InGaZnO4 in a low-density amorphous state at 4.75 g/cm³, In atom (bonded to 5 O; 3.59 Å from the defect) at an O vacancy holding one H (charge +1; as H on metal; the missing O was bonded to 2 In and 1 Zn; nearest metals In at 1.7 Å, In at 2.4 Å, Ga at 3.1 Å, Zn at 3.3 Å and In at 3.6 Å); r2SCAN (remark: not checked against measurements; a learned potential made the glass; without the cell's charged background, about 0.2 eV higher per unit of positive charge; with the core hole its sign may differ); initial-state In 1s core-level shift (CLS) from the mean In binding energy in the defect-free film 0.23 eV; In 1s binding energy shift in the initial-state approximation, relative to the same atom without the defect 0.07 eV
bare Co(0001), inhibitor layer of butylphosphonic acid (bound by BuPO3H2 → PC4H10O3* + ½ H2), 1.47 nm² cell; rev-vdW-DF2//r2SCAN+rVV10 (remark: r2SCAN+rVV10 missed its lab check on layers' densities and losses); differential adsorption reaction energy per molecule, 0 → 0.7 molecules/nm² (negative = exothermic) -1.34 eV; differential adsorption reaction energy per molecule, 0.7 → 1.4 molecules/nm² (negative = exothermic) -2.00 eV; differential adsorption reaction energy per molecule, 1.4 → 2 molecules/nm² (negative = exothermic) -2.35 eV; differential adsorption reaction energy per molecule, 2 → 2.7 molecules/nm² (negative = exothermic) -1.79 eV; differential adsorption reaction energy per molecule, 2.7 → 3.4 molecules/nm² (negative = exothermic) -1.45 eV; differential adsorption reaction energy per molecule, 3.4 → 4.1 molecules/nm² (negative = exothermic) -1.47 eV
gas-phase ion-pair formation e⁻ + GeMe3(dmae) → GeMe2(dmae)⁺ + CH3⁻ + e⁻, dmae: 2-dimethylaminoethoxo; PBE0-D3(BJ)//ωB97X-D3(BJ) (remark: not checked against measurements); E_th (thermochemical, 0 K) 7.77 eV
Ir3Sn7 [Im-3m], r2SCAN structure; r2SCAN + SOC + Boltzmann transport with a constant mean free path (remark: not checked against measurements); transverse orbital magnetoresistance Δρ/ρ at Bλ = 100 T nm (averaged over three axes) 2.6 %; transverse orbital magnetoresistance Δρ/ρ at Bλ = 1000 T nm (averaged over three axes) 140 %; ordinary (orbital) longitudinal magnetoresistance averaged over three axes at a field–mean-free-path product of 100 T nm 0.39 %; ordinary (orbital) longitudinal magnetoresistance averaged over three axes at a field–mean-free-path product of 1000 T nm 4.5 %
W [Im-3m], step along [1-11] on the (110) surface, unreconstructed, one layer high, from the vicinal (3 2 -1) surface with terraces 6.4 Å wide; RPBE on rescaled PBEsol geometries (remark: the same calculation in r2SCAN+rVV10 missed its lab check); step energy per repeat unit along the edge 490 meV; E_step per unit length 176.9 meV/Å
the reaction MoO2(CH3)Cl* → MoO2Cl* + CH3* on Mo(321); RPBE//rev-vdW-DF2 (remark: this method puts whole depositions too far uphill); reaction energy for separately adsorbed reactants and products -0.79 eV
gas-phase dissociation Ta(NtBu)(NMe2)2⁻ → Ta(NtBu)(NMe2) + NMe2⁻; ωB97M-V//ωB97X-D3(BJ) (remark: not checked against measurements); dissociation energy at 0 K 3.98 eV
bare monoclinic-phase HfO2 (-111) substrate, reacted hexafluoroacetylacetone (enol) (split into C5HF6O2 (on Hf) and H (on O)), coverage 0.76 per nm²; r2SCAN on r2SCAN+rVV10 geometries (remark: other products may be lower); change in the vacuum energy level from the adsorbate-free to the adsorbate-covered surface -0.27 eV
CH2C + O → CHC + OH reaction with all species adsorbed on Ru(10-15); rev-vdW-DF2 (remark: not checked against measurements); reaction energy for separately adsorbed reactants and products -0.10 eV
isolated Bi atom on defective free-standing ML 1T-SnS2 (one V_S, upper S sublayer); HSE06+rVV10 on r2SCAN+rVV10 geometries (remark: the same calculation in r2SCAN+rVV10 missed its lab check); maximum binding energy over all sites, relative to the free atom (positive = bound) 2.43 eV; relative energy of the deepest site (zero: adatom on pristine sheet) -1.52 eV
HF/O-terminated TiN(111), O filling the next N layer, one in three O bearing H, coverage 1.08 per nm², intact; vdW-DF2 (remark: not checked against measurements; an idealized termination); adsorption energy E_ads (negative = exothermic) -0.56 eV
Cu [Fm-3m], pair of substitutional zinc (replacing copper) and interstitial carbon atoms, 108-site supercell, 3.14 Å apart, sharing 3 host neighbours, C beside 6 Cu; PBEsol on rescaled r2SCAN geometries (remark: not checked against measurements); E_b (positive if bound) 0.009 eV
gas-phase dissociative ionization e⁻ + SeEtCl → SeCl⁺ + C2H5 + 2 e⁻; B2GP-PLYP-D3(BJ)//ωB97X-D3(BJ) (remark: not checked against measurements); E_th (thermochemical, 0 K) 11.82 eV
*AlCl2F → *AlClF + *Cl on Al3Ti(110) (Al-terminated); harmonic transition-state theory on optB88-vdW//rev-vdW-DF2 (remark: the same calculation in rev-vdW-DF2 missed its lab check on barriers); log10 of the forward rate coefficient in s⁻¹ at 200 °C 9.5; log10 of the forward rate coefficient in s⁻¹ at 300 °C 10.1; log10 of the forward rate coefficient in s⁻¹ at 400 °C 10.5; log10 k_b (s⁻¹ per site, unit coverages) at 300 °C 12.2; log10 of the reactive sticking probability at 300 °C 0.0
Ca2Pd2Ag [Immm], r2SCAN structure, axes a < b < c; r2SCAN + Boltzmann transport with a constant relaxation time (remark: this method missed its lab check on Hall coefficients for a constant mean free path); initial slope dρ_H/dB of the ordinary Hall resistivity for B ∥ a at 295 K (negative if electron-like) -2.33 ×10⁻¹⁰ m³/C; ordinary Hall coefficient for B ∥ b and ω_cτ ≪ 1 at 295 K (R_H < 0 for electrons) -4.02 ×10⁻¹⁰ m³/C; weak-field ordinary Hall constant at 295 K for a c-axis field (positive if hole-like) -1.25 ×10⁻¹⁰ m³/C; low-field ordinary Hall constant at 295 K, averaged over field directions (positive if hole-like) -2.53 ×10⁻¹⁰ m³/C
the gas-phase protolysis MoCl5 + H2O2 → Mo(OOH)Cl4 + HCl; PBE0-D3(BJ)//ωB97X-D3(BJ) (remark: the same calculation in ωB97M-V missed its lab check on transition metals' reaction enthalpies); ΔH_rxn at 298 K -20.5 kJ mol⁻¹